## GeHfO3 (R3m)
MACE-MPA-0 (machine-learned potential) results
K0: 117 GPa

## cubic ordered Ta0.75Nb0.25FeCoGa (P-43m), -3% equibiaxial strain in (111)
DFT (r2SCAN) results
density of states N(E) averaged over approximately EF ± 0.4 eV: 0.455 states/eV per atom
DOS spin polarization near EF: 75.87 %
maximum atom-resolved spin moment: 0.711 μB

## triclinic C8H16N2O8S2 (P-1)
DD-r2SCANH results
calculated E_gap: 6.85 eV

## trigonal barium aluminum tin oxide (BaAl2Sn2O8) (P-3)
LAK results
CBM effective mass: 0.45 mₑ

## tetragonal manganese iron silicide (Mn2FeSi) (I4/mmm)
DFT (LDA) results
K0: 270 GPa

## rhombohedral intermetallic PtAu2AgIn2 (R3m)
hybrid DFT (HSE06) results
remark: doubtful: it includes the strain energy of another functional's geometry
formation enthalpy: -0.11 eV per atom

## monoclinic Ta2MoGe2Si4 (C2), at a pressure of 9 GPa
mBEEF results
calculated E_gap: 0.00 eV

## monoclinic titanium tin platinum telluride (TiSnPtTe6) (Cm)
MGGAC results
calculated minimum direct band gap: 0.507 eV

## rhombohedral tin magnesium sulfide (SnMgS2) (R-3m), at a pressure of 1.5 GPa
DFT-PBEsol results
cell volume per atom: 20.4 A^3/atom

## tetragonal intermetallic Ti8Fe3Ag (P4/mmm)
hybrid DFT (HSE06) results
remark: doubtful: it includes the strain energy of another functional's geometry
formation enthalpy: 0.04 eV per atom

## cubic intermetallic Hf3Al (Pm-3n)
hybrid DFT (HSE06) results
density of states N(E) averaged over approximately EF ± 0.2 eV: 0.824 states/eV per atom
Voigt–Reuss–Hill shear modulus: 59.12 GPa
Hill Young's modulus EH: 149.7 GPa
elastic stiffness c11: 202.5 GPa
elastic stiffness c12: 58.92 GPa
elastic stiffness c44: 51.90 GPa

## tetragonal K2GeClBr5 (I4mm)
hybrid DFT (HSE06) results
cell volume per atom: 31.6 A^3/atom